DFT results

Q: What does r2SCAN+rVV10 shifted to the HSE06 gap give for RbPbSmBr₆ (P3̄1c, trigonal) (remark: 4f levels left out)?
A: The onset of direct absorption at 1 per μm is 5.02 eV, the calculated onset above band gap is 0.02 eV, the onset of direct absorption at 10 per μm is 5.02 eV, the direct absorption at 589 nm is 0.00 per μm and the efficiency of an ideal solar cell 0.5 μm thick by direct absorption is 0.0 %.

Task: estimate the r2SCAN result for SrAgGa (P6₃/mmc, hexagonal).
Answer: mean Bader basin volume (Sr) 20.2 Å³, mean Bader basin volume (Ag) 30.1 Å³ and mean Bader basin volume (Ga) 27.3 Å³